Ba2IrO3 (Immm) by HSE06 -> calculated band-gap energy 0.00 eV
ScHf4N4 (I4/m) by HSE06 -> calculated band-gap energy 0.00 eV